Simulation summary

[HISS] regular Si atom (as a self-trapping site) near the interface of HfO2/nitrided SiO2 on Si(001), within the amorphous SiO2 layer, 2.3 Å from its boundary with the upper (001) face of Si (interface 1), bonded neighbors of the site: 4 O (remark: one site in one model; shallow levels aren't counted): stable charge across the gap of Si = 0.00 e
[TASK] regular Si atom (as a self-trapping site) near the interface of SiO2 on Si(001), 4.0 Å deep in the a-SiO2 layer measured from interface 2, bonded to 4 O (remark: one site in one model; shallow levels aren't counted): stable charge across the gap of Si = 0.00 e
[r2SCAN] P≡Si3 in place of •Si≡Si3 near the (001) Si/Si2N2O interface, 1.0 Å deep in Si, measured from interface 2 (remark: one site in one model; shallow levels aren't counted): stable charge across the gap of Si = 0.00 e
[TASK] interstitial O near the interface of Hf0.5Zr0.5O2/SiO2 on Si(001), 1.9 Å into the amorphous Hf0.5Zr0.5O2 from interface 2, the first interface of SiO2 with Hf0.5Zr0.5O2, bonded to 2 Hf + 1 O at charge 0, bonded to 2 Hf + 1 Zr at charge -2 (remark: one site in one model; shallow levels aren't counted): stable charge across the gap of Si = -2 e
[HSE06] sulfur–oxygen-vacancy complex in the vicinity of the Si(001)–Si4O5N2 interface, a-Si4O5N2 side of interface 1, d = 0.3 Å (remark: one site in one model; shallow levels aren't counted): stable charge across the gap of Si = 0.00 e